r2SCAN+U gives KMoP2O7 [P21/c] a mean electron mass of 25.00 m_e. r2SCAN gives AgSb [P-1] a states at Fermi level with spin-orbit coupling of 0.33 per eV per atom. r2SCAN+U+rVV10 predicts that CoOHF [R3m] has a field gradient Vzz (F) of -0.39 ×10²¹ V/m² and a field gradient's asymmetry (F) of 0.00. r2SCAN gives NpCe3Na4S8 [R-3m] an other spins edge below the valence band top of 2.15 eV and an other spins edge above the conduction band bottom of 0.31 eV.